First-principles data

Task: estimate the HSE06 result for Ti3Au in P4/mmm ((001) in-plane biaxial strain of +2%) (remark: without LO-TO splitting).
Answer: highest Γ-point phonon frequency 267 1/cm

Task: estimate the HISS+SOC result for YZr3 in P-6m2.
Answer: DOS within ~0.2 eV of E_F 0.756 states/eV per atom and ⟨v_F⟩ 3.259 10⁵ m/s

Task: estimate the r2SCAN result for TaMo in Fd-3m.
Answer: volume per atom 16.7 Å³ per atom

Q: What does HSE06 give for In3AlGa2Sb6 in P31m?
A: The enthalpy of formation is -0.21 eV/atom.